DFT results

[RPBE//rev-vdW-DF2] splitting of chemisorbed CH3C(CH2)CH2 into adsorbed CH3C(CH)CH2 and a hydrogen adatom on Si-terminated Mo3Si(110): energy barrier for the surface reaction from the adsorbed initial state = 1.15 eV
[r2SCAN+rVV10//rev-vdW-DF2] hydrogen transfer from COH* to the Sc/Si-terminated ScSi(010) surface (c < a < b axis convention) to give CO* and H* (remark: the same calculation in rev-vdW-DF2 missed its lab check; the program warned about an electronic state): energy barrier for the surface reaction from the adsorbed initial state = 0.62 eV
[rev-vdW-DF2] CH3CCH2(a) → CH2CCH2(a) + H(a) on RhAl(110)-Al/Rh (remark: this method missed its lab check): energy barrier for the surface reaction from the adsorbed initial state = 0.44 eV
[RPBE//rev-vdW-DF2] reaction Cu(CH3CH(CH2)CH3)* → Cu(CH3C(CH2)CH3)* + H* on Al-terminated θ-CuAl2(001) (remark: the barrier may be too low, as DFT didn't follow the whole path): energy barrier for the surface reaction from the adsorbed initial state = 0.86 eV
[RPBE//rev-vdW-DF2] reaction Mo(EtCp)2* → Mo(cyclo[C(CHCH3)CHCHCHCH])(EtCp)* + H* on Mo(110): energy barrier for the surface reaction from the adsorbed initial state = 0.56 eV
[r2SCAN+rVV10//rev-vdW-DF2] dissociation of adsorbed AlH2(N(CH3)3) into adsorbed AlH2 and adsorbed N(CH3)3 on Co(0001) (remark: the same calculation in rev-vdW-DF2 missed its lab check; only an estimate, as no saddle converged; a reactant or product has no intact minimum; further bonds break past the saddle): energy barrier for the surface reaction from the adsorbed initial state = 1.44 eV
[RPBE//rev-vdW-DF2] the reaction AlH3(N(CH3)3)* → AlH2(N(CH3)3)* + H* on Al-terminated RuAl(100) precovered with 14.9 Al per nm², 1.07 nm² cell (remark: a bond is so stretched that an adsorbate may be little more than its pieces; an adsorbed state may be short-lived; the layer is metastable): energy barrier for the surface reaction from the adsorbed initial state = 0.32 eV
[r2SCAN+rVV10//rev-vdW-DF2] the reaction SiCl2I* → SiClI* + Cl* on Si-terminated C54-TiSi2(111) (remark: the same calculation in rev-vdW-DF2 missed its lab check): energy barrier for the surface reaction from the adsorbed initial state = 0.28 eV
[r2SCAN+rVV10//rev-vdW-DF2] the reaction N2H4* → NH2NH* + H* on Ru(0001) precovered with 1.9 (EtCp) per nm², 1.59 nm² cell (remark: the same calculation in rev-vdW-DF2 missed its lab check on clean surfaces' barriers): energy barrier for the surface reaction from the adsorbed initial state = 0.84 eV, transition-state energy relative to the separately adsorbed products = 1.85 eV
[r2SCAN+rVV10//rev-vdW-DF2] the reaction CH3* → CH2* + H* on Al/Ni-terminated NiAl(110) (remark: the same calculation in rev-vdW-DF2 missed its lab check): energy barrier for the surface reaction from the adsorbed initial state = 0.89 eV
[rev-vdW-DF2] the reaction CH3OH* → CH3* + OH* on Ru/Si-terminated CsCl-type RuSi(110) (remark: this method missed its lab check): energy barrier for the surface reaction from the adsorbed initial state = 1.48 eV, saddle-point energy with respect to the gaseous reactant = 0.89 eV
[optB88-vdW//rev-vdW-DF2] the reaction NH* → H* + N* on Ir(111) precovered with 5.8 NH per nm², 1.03 nm² cell (remark: the same calculation in rev-vdW-DF2 missed its lab check on clean surfaces' barriers; the layer rearranges into a higher form than its reference, and a lower one may exist): energy barrier for the surface reaction from the adsorbed initial state = 0.99 eV, transition-state energy relative to the separately adsorbed products = 0.97 eV, change in apparent activation energy relative to the clean surface, both measured from the gas phase = 0.64 eV
[rev-vdW-DF2] surface reaction cyclo[CH(SiI2)CHCHCHCH]* → (C5H5)* + SiI2* over the Si-terminated (111) plane of CoSi2 (remark: this method missed its lab check): energy barrier for the surface reaction from the adsorbed initial state = 0.42 eV
[rev-vdW-DF2] the reaction vtms* → Si(CH3)3* + CH2CH* on Cu(111), vtms: vinyltrimethylsilane, SiC5H12 (remark: this method missed its lab check): energy barrier for the surface reaction from the adsorbed initial state = 0.88 eV, saddle-point energy with respect to the gaseous reactant = 0.29 eV
[r2SCAN+rVV10//rev-vdW-DF2] the reaction CH3CH* → CH3* + CH* on Si-terminated hexagonal MoSi2(10-11) (remark: the same calculation in rev-vdW-DF2 missed its lab check): energy barrier for the surface reaction from the adsorbed initial state = 1.91 eV
[optB88-vdW//rev-vdW-DF2] scission of CHNH2* into CHNH* and H* on the (011) face of PtSi terminated by Si (axes b < a < c) (remark: the same calculation in rev-vdW-DF2 missed its lab check): energy barrier for the surface reaction from the adsorbed initial state = 0.85 eV